| formula | case | functional | remark | Zn 1s binding energy shift in the initial-state approximation, relative to the Zn mean in the pristine film [eV] | initial-state Zn 1s core-level binding energy shift relative to the same atom in the defect-free structure [eV] |
|---|---|---|---|---|---|
| am-InGaZnO4 | Zn atom (neighbours O at 1.94, 1.94, 1.95 and 1.98 Å; nearest metal Zn at 3.03 Å; 2.07 Å from the defect) at an O vacancy (charge +2; the missing O was bonded to 1 In, 1 Ga and 1 Zn; nearest metals In at 1.7 Å, Zn at 2.1 Å, Zn at 3.0 Å, Ga at 3.1 Å and Ga at 3.4 Å) | r²SCAN | not checked against measurements; a learned potential made the glass; includes a lasting rearrangement of the glass; without the cell's charged background, about 0.2 eV higher per unit of positive charge; with the core hole its sign may differ | -0.67 | -0.47 |
| amorphous mixed oxide of indium, gallium and zinc in the atomic proportions 2:1:2 | Zn atom (bonded to 4 O; 2.68 Å from the defect) at interstitial H (charge -1; as a hydroxyl; nearest metals Ga at 2.5 Å, Ga at 2.6 Å, Zn at 2.7 Å, Zn at 2.7 Å and Zn at 3.0 Å) | r²SCAN | not checked against measurements; a learned potential made the glass; it may ionize in a larger cell; metals trap two of the electrons, and in HSE06 such forms are almost never as stable as charge +1; includes a lasting rearrangement of the glass; without the cell's charged background, about 0.2 eV higher per unit of positive charge; with the core hole its sign may differ | 0.16 | 0.12 |
| amorphous mixed oxide of indium, gallium and zinc in the atomic proportions 1:3:6 | Zn atom (bonded to 4 O; 2.55 Å from the defect) at interstitial H (charge -1; as H on metal; nearest metals Ga at 1.6 Å, Zn at 1.9 Å, Zn at 2.6 Å, Ga at 2.7 Å and Ga at 3.1 Å) | r²SCAN | not checked against measurements; a learned potential made the glass; usually not the lowest form at this charge; without the cell's charged background, about 0.2 eV higher per unit of positive charge; with the core hole its sign may differ | -0.13 | 0.09 |
| a-InZnO (In:Zn = 1:3) | Zn atom (bonded to 4 O; to 5 O without the defect; 3.43 Å from the defect) at interstitial H (charge -1; as H on metal; nearest metals In at 2.0 Å, In at 2.1 Å, Zn at 2.4 Å, Zn at 2.6 Å and Zn at 2.7 Å) | r²SCAN | not checked against measurements; a learned potential made the glass; usually not the lowest form at this charge; without the cell's charged background, about 0.2 eV higher per unit of positive charge; with the core hole its sign may differ | 0.31 | -0.02 |